1. gas-phase dissociative ionization e⁻ + Co(allyl)(CO) → Co(CO)⁺ + allyl + 2 e⁻: CCSD(T)//ωB97X-D3(BJ) (remark: not checked against measurements; a large triples correction) reaction threshold energy from thermochemistry at 0 K 9.79 eV
2. the gas-phase ion-pair formation e⁻ + GaClBr → GaCl⁺ + Br⁻ + e⁻: B2GP-PLYP-D3(BJ)//ωB97X-D3(BJ) (remark: not checked against measurements) reaction threshold energy from thermochemistry at 0 K 8.12 eV
3. the gas-phase dissociative ionization e⁻ + SiH3(NMe2) → SiH2(NMe2)⁺ + H + 2 e⁻: B2GP-PLYP-D3(BJ)//ωB97X-D3(BJ) (remark: not checked against measurements) reaction threshold energy from thermochemistry at 0 K 9.87 eV
4. the gas-phase ion-pair formation e⁻ + ZrCl4(NHMe2) → ZrCl4⁻ + HNMe2⁺ + e⁻: ωB97M-V//ωB97X-D3(BJ) (remark: not checked against measurements) reaction threshold energy from thermochemistry at 0 K 7.61 eV
5. the gas-phase ion-pair formation e⁻ + Fe(OH)2 → Fe(OH)⁺ + OH⁻ + e⁻: CCSD(T)//ωB97X-D3(BJ) (remark: not checked against measurements) reaction threshold energy from thermochemistry at 0 K 10.51 eV
6. ZrF(g) + e⁻ → Zr⁻(g) + F(g): ωB97M-V//ωB97X-D3(BJ) (remark: not checked against measurements; a ground state's spin is unsure; an atom's spin-orbit lowering may be too small) reaction threshold energy from thermochemistry at 0 K 6.07 eV
7. SiO(OH) + H⁻ channel of DEA to gaseous Si(O)H(OH): CCSD(T)//ωB97X-D3(BJ) (remark: not checked against measurements) reaction threshold energy from thermochemistry at 0 K 3.04 eV
8. dissociative electron attachment to gas-phase HfCl2Br yielding HfCl2⁻ + Br: B2GP-PLYP-D3(BJ)//ωB97X-D3(BJ) (remark: not checked against measurements) reaction threshold energy from thermochemistry at 0 K 3.21 eV
9. MoF3 + O⁺ + 2e⁻ channel in the electron ionization of gas-phase MoOF3: CCSD(T)//ωB97X-D3(BJ) (remark: not checked against measurements; some of this molecule's thresholds have a large triples correction) reaction threshold energy from thermochemistry at 0 K 19.56 eV
10. gas-phase ion-pair formation e⁻ + GeHMe2 → GeHMe⁺ + CH3⁻ + e⁻: ωB97M-V//ωB97X-D3(BJ) (remark: not checked against measurements) reaction threshold energy from thermochemistry at 0 K 10.36 eV
11. gas-phase ion-pair formation e⁻ + dmp → CH2NMe2⁻ + C2H4⁺ + e⁻, parent molecule: 3-dimethylaminopropyl radical: B2GP-PLYP-D3(BJ)//ωB97X-D3(BJ) (remark: not checked against measurements) reaction threshold energy from thermochemistry at 0 K 11.22 eV
12. the gas-phase dissociative electron attachment e⁻ + SeHI → SeI⁻ + H: CCSD(T)//ωB97X-D3(BJ) (remark: not checked against measurements) reaction threshold energy from thermochemistry at 0 K 0.47 eV
13. gas-phase dissociative electron attachment e⁻ + c-C4H2F6 → C4HF6⁻ (SMILES FC1(F)[CH]C(F)(F)C1(F)F) + H, parent molecule: 1,1,2,2,3,3-hexafluorocyclobutane: PBE0-D3(BJ)//ωB97X-D3(BJ) (remark: not checked against measurements) reaction threshold energy from thermochemistry at 0 K 1.27 eV
14. CHCl2 + F⁻ channel of DEA to gaseous CHFCl2: PBE0-D3(BJ)//ωB97X-D3(BJ) (remark: not checked against measurements) reaction threshold energy from thermochemistry at 0 K 1.26 eV
15. the gas-phase dissociative ionization e⁻ + WOCl4 → WCl4 + O⁺ + 2 e⁻: r²SCAN-D4//ωB97X-D3(BJ) (remark: not checked against measurements) reaction threshold energy from thermochemistry at 0 K 20.05 eV
16. the gas-phase dissociative electron attachment e⁻ + SnEt2Cl2 → SnEt2Cl + Cl⁻: r²SCAN-D4//ωB97X-D3(BJ) (remark: not checked against measurements) reaction threshold energy from thermochemistry at 0 K 0.43 eV
17. gas-phase dissociative electron attachment e⁻ + BH2(SiMe3) → BH(SiMe3) + H⁻: ωB97M-V//ωB97X-D3(BJ) (remark: not checked against measurements) reaction threshold energy from thermochemistry at 0 K 3.54 eV
18. process e⁻ + Al(GeH3)Cl2 → AlCl2⁻ + GeH3 (DEA, gas phase): CCSD(T)//ωB97X-D3(BJ) (remark: not checked against measurements) reaction threshold energy from thermochemistry at 0 K 0.64 eV
19. the gas-phase dissociative ionization e⁻ + Fe(NO) → Fe + NO⁺ + 2 e⁻: r²SCAN-D4//ωB97X-D3(BJ) (remark: not checked against measurements; a ground state's spin is unsure) reaction threshold energy from thermochemistry at 0 K 11.52 eV
20. SiHClI⁺ formation from gas-phase SiHCl2I (e⁻ + SiHCl2I → SiHClI⁺ + Cl + 2e⁻): PBE0-D3(BJ)//ωB97X-D3(BJ) (remark: not checked against measurements) reaction threshold energy from thermochemistry at 0 K 12.14 eV
21. gas-phase dissociative ionization e⁻ + 1-C6H12 → nPr + allyl⁺ + 2 e⁻, parent molecule: 1-hexene, allyl: allyl radical: CCSD(T)//ωB97X-D3(BJ) reaction threshold energy from thermochemistry at 0 K 11.26 eV
22. ZrFCl + Cl⁻ channel of DEA to gaseous ZrFCl2: PBE0-D3(BJ)//ωB97X-D3(BJ) (remark: not checked against measurements) reaction threshold energy from thermochemistry at 0 K 1.77 eV
23. the gas-phase dissociative ionization e⁻ + Rh(iPr-amd)(CO)2 → Rh(iPr-amd)(CO) + CO⁺ + 2 e⁻, iPr-amd: N,N'-diisopropylacetamidinato: PBE0-D3(BJ)//ωB97X-D3(BJ) (remark: not checked against measurements) reaction threshold energy from thermochemistry at 0 K 16.31 eV
24. H⁻ formation from gaseous SnHI3 by electron-induced ion-pair dissociation, leaving SnI3⁺: PBE0-D3(BJ)//ωB97X-D3(BJ) (remark: not checked against measurements) reaction threshold energy from thermochemistry at 0 K 9.65 eV
25. gas-phase dissociative electron attachment e⁻ + Hhfac → CF3CCHC(O)CF3⁻ + OH, parent molecule: hexafluoroacetylacetone (enol): PBE0-D3(BJ)//ωB97X-D3(BJ) (remark: not checked against measurements) reaction threshold energy from thermochemistry at 0 K 2.28 eV
26. the gas-phase dissociative electron attachment e⁻ + ZnCl(acac) → ZnCl⁻ + acac, acac: acetylacetonato: B2GP-PLYP-D3(BJ)//ωB97X-D3(BJ) (remark: not checked against measurements) reaction threshold energy from thermochemistry at 0 K 2.16 eV
27. gas-phase dissociative electron attachment e⁻ + ZnMe(CF3) → Zn(CF3) + CH3⁻: CCSD(T)//ωB97X-D3(BJ) (remark: not checked against measurements) reaction threshold energy from thermochemistry at 0 K 3.21 eV
28. gas-phase DEA channel SiH3(OCH2CF3) + e⁻ → SiH3 + OCH2CF3⁻: B2GP-PLYP-D3(BJ)//ωB97X-D3(BJ) (remark: not checked against measurements) reaction threshold energy from thermochemistry at 0 K 2.28 eV
29. dissociative electron attachment to gas-phase CH3CF2 yielding CH3CF⁻ + F, parent molecule: 1,1-difluoroethyl radical: B2GP-PLYP-D3(BJ)//ωB97X-D3(BJ) (remark: not checked against measurements) reaction threshold energy from thermochemistry at 0 K 4.41 eV
30. gas-phase dissociative ionization e⁻ + ZnMe(CF3) → Zn(CF3) + CH3⁺ + 2 e⁻: r²SCAN-D4//ωB97X-D3(BJ) (remark: not checked against measurements) reaction threshold energy from thermochemistry at 0 K 13.08 eV
31. the gas-phase dissociative electron attachment e⁻ + ZnEtPh → ZnPh⁻ + C2H5: PBE0-D3(BJ)//ωB97X-D3(BJ) (remark: not checked against measurements) reaction threshold energy from thermochemistry at 0 K 1.65 eV
32. the gas-phase dissociative ionization e⁻ + SiMe(OEt) → Si(OEt) + CH3⁺ + 2 e⁻: PBE0-D3(BJ)//ωB97X-D3(BJ) (remark: not checked against measurements) reaction threshold energy from thermochemistry at 0 K 13.04 eV